Computed values

DFT-PBEsol run on TaSb4 (C2/c) finished: mean Ta-site bond distance (CN = 6) = 2.762 Å